Simulation summary

formula, case, theory, result
second transition state in the aqueous cleavage of the In-O bond of In(OH)2(H2O)-OIn(OH)2(H2O) (a cluster model of In2O3) by NH2OH (by its O), "3 further explicit waters, etchant at 1 mol/L, a path on which the metal first binds the new group; at this point: H transfer", ωB97M-V/SMD//B3LYP-D4, In-O Wiberg bond order (bond to the leaving group) 0.37; intrinsic atomic orbital charge on the central In 1.56 e; intrinsic atomic orbital charge on the leaving O -0.91 e
first transition state in the aqueous cleavage of the In-O bond of In(OH)2(H2O)-OIn(OH)2(H2O) (a cluster model of In2O3) by acetic acid, "3 further explicit waters, etchant at 1 mol/L, a path on which the metal first binds the new group; at this point: In-O forms", ωB97M-V/SMD//B3LYP-D4, In-O Wiberg bond order (bond to the leaving group) 0.38; intrinsic atomic orbital charge on the central In 1.59 e; intrinsic atomic orbital charge on the leaving O -0.88 e; In-O Wiberg bond order (forming bond) 0.11